We ran r2SCAN on Sr2Ca4Te5Se in C2/m and found that its mean nearest-neighbour (NN) distance of tellurium for a coordination number of 6 is 3.232 angstrom and its mean nearest-neighbour (NN) distance of selenium for a coordination number of 6 is 3.112 angstrom.